Simulation summary

tetragonal LaRhCuSn2 in P4/nmm, tetragonal by r2SCAN meta-GGA => net magnetic moment μ 0.00 μB/atom
monoclinic Ca4Bi2Se in Cc, monoclinic by r2SCAN+rVV10 => net magnetic moment μ 0.00 μB/atom
CsCl-type YZn by r2SCAN meta-GGA => net magnetic moment μ 0.00 μB/atom
rhombohedral KAuF6 in R-3, rhombohedral by r2SCAN meta-GGA => net magnetic moment μ 0.00 μB/atom
trigonal Gd2ThC2I in P-3m1, trigonal by r2SCAN meta-GGA (remark: the magnetic order is undecided) => net magnetic moment μ 2.39 μB/atom
orthorhombic SrNiGe in Cmce, orthorhombic by r2SCAN meta-GGA => net magnetic moment μ 0.00 μB/atom
hexagonal RbCdAs in P6_3/mmc, hexagonal by r2SCAN meta-GGA => net magnetic moment μ 0.00 μB/atom
orthorhombic BaBe3O4H in Pmn2_1, orthorhombic by r2SCAN meta-GGA => net magnetic moment μ 0.00 μB/atom
rhombohedral Li2La3Rh7 in R-3m, rhombohedral by r2SCAN meta-GGA => net magnetic moment μ 0.00 μB/atom
rhombohedral Ba5Al4Si4H6 in R-3m, rhombohedral by r2SCAN+rVV10 => net magnetic moment μ 0.00 μB/atom
trigonal Sr2SF2 in P-3m1, trigonal by r2SCAN meta-GGA => net magnetic moment μ 0.00 μB/atom
tetragonal YBi2O4I in P4/mmm, tetragonal by r2SCAN meta-GGA => net magnetic moment μ 0.00 μB/atom
hexagonal CsAs4O6F in P6/mmm, hexagonal by vdW-DF3-opt2 => net magnetic moment μ 0.00 μB/atom
half-Heusler HfPdSn in F-43m, cubic by r2SCAN+rVV10 => net magnetic moment μ 0.00 μB/atom
monoclinic Li3YBr6 in C2/m, monoclinic by r2SCAN+rVV10 => net magnetic moment μ 0.00 μB/atom
tetragonal NaBO2 in I-42d, tetragonal by r2SCAN meta-GGA => net magnetic moment μ 0.00 μB/atom
monoclinic NbSe2Br2 in C2/m, monoclinic by r2SCAN+rVV10 => net magnetic moment μ 0.00 μB/atom
orthorhombic LaPtSi2 in Cmcm, orthorhombic by r2SCAN meta-GGA => net magnetic moment μ 0.00 μB/atom
La5Si3N9 in Cmce by r2SCAN meta-GGA => net magnetic moment μ 0.00 μB/atom
trigonal Pb3ZnGe4SiO14 in P3, trigonal by r2SCAN meta-GGA => net magnetic moment μ 0.00 μB/atom
monoclinic CdZnP2O7 in C2, monoclinic by r2SCAN meta-GGA => net magnetic moment μ 0.00 μB/atom
Ti2CO2 in P-3m1 by r2SCAN+rVV10 => net magnetic moment μ 0.00 μB/atom
rhombohedral ordered Ba0.75Sr0.25O in R-3m, rhombohedral by r2SCAN meta-GGA => net magnetic moment μ 0.00 μB/atom
rhombohedral Ca2MgTeO6 in R-3, rhombohedral by r2SCAN meta-GGA => net magnetic moment μ 0.00 μB/atom
rhombohedral EuZnAsF in R-3m, rhombohedral by r2SCAN meta-GGA => net magnetic moment μ 1.75 μB/atom
orthorhombic AgGaTeS in I2_12_12_1, orthorhombic by r2SCAN+rVV10 => net magnetic moment μ 0.00 μB/atom
monoclinic Hg2CrO5 in C2/m, monoclinic by r2SCAN meta-GGA => net magnetic moment μ 0.00 μB/atom
rhombohedral Cs2AgSbF6 in R3m, rhombohedral by r2SCAN+rVV10 => net magnetic moment μ 0.00 μB/atom
tetragonal TiMoO2(PO4)2 in P4/n, tetragonal by r2SCAN meta-GGA => net magnetic moment μ 0.00 μB/atom
rhombohedral LaInS2 in R-3m, rhombohedral by DFT (PBE) => net magnetic moment μ 0.00 μB/atom
Pt2Pb3 in P63/mmc by r2SCAN meta-GGA => net magnetic moment μ 0.00 μB/atom
tetragonal BaY2PdO5 in P4/mbm, tetragonal by r2SCAN meta-GGA => net magnetic moment μ 0.00 μB/atom